| Formula | Space group | System | Functional | Result |
|---|---|---|---|---|
| rocksalt lanthanum monoxide | - | biaxially strained by +3% in the (001) plane, cell otherwise fixed | CHGNet 0.3.0 (machine-learned potential) | elastic strain energy 30.83 meV/atom; mean biaxial stress (tension positive) 8.625 GPa |
| Al2GeSe | I-42d, No. 122 | +2% (001) biaxial strain | SevenNet-0 (machine-learned potential) | elastic strain energy 3.489 meV/atom; mean biaxial stress (tension positive) 1.165 GPa |
| BaHgSe2 | Amm2, No. 38 | +2% [100] uniaxial strain, lateral dimensions fixed | r2SCAN+D3(BJ)+SOC | elastic strain energy 2.515 meV/atom; longitudinal stress in uniaxial tension (+) or compression (−) 1.280 GPa |
| 8H-carborundum | - | -0.5% (0001) biaxial strain | Tersoff (force field) | elastic strain energy 0.969 meV/atom; mean biaxial stress (tension positive) -3.110 GPa |